Calculated properties

Q: What does B3LYP-D4/C-PCM with no outer waters give for the CH3N5 molecule in water (singlet, protonated at ring N; ligand, in any protonation state: 5-aminotetrazolate)?
A: The N–H distance for the bond involving the most positive hydrogen atom is 1.020 Å and the zero-point energy is 166.1 kJ mol⁻¹.

Task: estimate the rev-vdW-DF2 result for Ni(CH2CHCH2)2 adsorbed on the Si-terminated NiSi2(111) surface (remark: this method missed its lab check on binding energies).
Answer: Gibbs adsorption energy within the harmonic approximation at 200 °C and 10 Pa -1.48 eV, Gibbs adsorption energy within the harmonic approximation at 300 °C and 10 Pa -1.20 eV and Gibbs adsorption energy within the harmonic approximation at 400 °C and 10 Pa -0.92 eV

Q: What does B2GP-PLYP-D3(BJ)//ωB97X-D3(BJ) give for the electron-induced cleavage of a free Ga(OH)3 molecule into neutral Ga(OH)2, the OH⁺ fragment ion and 2 outgoing electrons (remark: not checked against measurements)?
A: The thermodynamic energy threshold E_thr at 0 K is 17.28 eV.

Q: What does r²SCAN+rVV10 give for Ta(NMe2)5 adsorbed on bare NiAl(110) (coverage 1.08 per nm², intact)?
A: The nearest nonbonded approach of adsorbate H to surface Ni is 2.75 Å and the largest adsorption-induced change in Ta-N bond length is 0.020 Å.

Q: What does r²SCAN+rVV10 give for the reaction Hf(NEtMe)4 → Hf(NEtMe)3* + NEtMe* (Hf(NEtMe)4 = tetrakis(ethylmethylamido)hafnium) at a full inhibitor layer of butanethiol (bound by BuSH → C4H9S* + ½ H2; 6.1 per nm²) on bare Cu(111) surface (1.48 nm² surface unit cell) (remark: not checked against measurements; a product has no bond to the surface, and might desorb; a surface atom is drawn up, over an unknown barrier; includes a rearrangement of the surface)?
A: The ΔE, separated reactants → adsorbed products is 1.93 eV.

Q: What does r2SCAN meta-GGA give for H at an interstitial site in amorphous Ga-Zn oxide (Ga:Zn = 5:1 at. ratio) (-1 charge state, H–Ga bond length 1.53 Å, shortest H···O distance 2.57 Å) (remark: a learned potential made the glass; this method's wavenumbers just missed their lab check)?
A: The maximum harmonic vibrational wavenumber of H is 2015 cm-1 and the Bader charge of H is -0.35 e.

Task: estimate the r²SCAN+rVV10//rev-vdW-DF2 result for CNH* → CN* + H* on the Al-terminated RuAl(100) surface (remark: the same calculation in rev-vdW-DF2 missed its lab check; a much lower path may exist).
Answer: barrier height from the adsorbed reactant to the transition state 1.36 eV

Task: estimate the r2SCAN meta-GGA result for Ir_i in 4H-silicon carbide (spin-polarized, total moment 1 μB at charge state +2 and 0 μB at charge state +1, not the lowest-energy structure but a metastable one at charge state +2) (remark: one charge is never the lowest (negative U)).
Answer: mass-weighted structural difference ΔQ = (Σ mi ΔR_i²)^½ between charge states +2 and +1 1.59 amu^½ Å and ΔR_max between charge states +2 and +1 0.10 Å

Task: estimate the r2SCAN meta-GGA result for an O atom (bonded to 3 Ga; 3.09 Å from the defect) at an O vacancy holding one H (charge -1; as H on metal; the missing O was bonded to 2 In, 1 Ga and 1 Zn; nearest metals In at 1.3 Å, In at 2.1 Å, Ga at 2.3 Å, Zn at 2.7 Å and Ga at 3.4 Å) in amorphous InGaZnO4 (cooled at 3 K/ps) (remark: not checked against measurements; a learned potential made the glass; metals trap two of the electrons, and in HSE06 such forms are almost never as stable as charge +1; without the cell's charged background, about 0.2 eV higher per unit of positive charge; with the core hole its sign may differ).
Answer: initial-state contribution to the O 1s binding energy shift from the average over O atoms in the defect-free film 0.47 eV and ΔEB(O 1s, initial state) with respect to the same site in the defect-free cell 0.35 eV

Task: estimate the r²SCAN + Boltzmann transport result for SnAuCu (I4/mmm, No. 139) (remark: this method missed its lab check).
Answer: electrical resistivity due to phonon scattering at 295 K, current along a 9.21 μΩ·cm, phonon-limited electrical resistivity along c at 295 K 15.3 μΩ·cm and orientationally averaged phonon-limited resistivity at 295 K 10.6 μΩ·cm

Q: What does DD-PBE0 on HSE06 geometries give for C_N–C_Si in beta-silicon nitride (charge +2, spin 1/2, on the N site with 3 Si at a mean 1.73 Å, about Cs symmetry, nucleus: Si with 3 N at 1.73 to 1.77 Å and 1 C at 1.95 Å, 1.95 Å from the atom with the most spin)?
A: The spin density integrated over the atom's Voronoi cell is -0.011 electrons.

Q: What does r2SCAN meta-GGA give for interstitial Si in zinc-blende SiGe (F-43m) (an ordered alloy, charge 0, atom: Ge with 2 Ge at 2.43 to 2.63 Å and 5 Si at 2.48 to 2.92 Å, part of the defect) (remark: leaves out electrons in basins with no nucleus)?
A: The Ge Bader charge q (ground state) is -0.06 e and the change in Ge Bader charge relative to the perfect crystal is 0.29 e.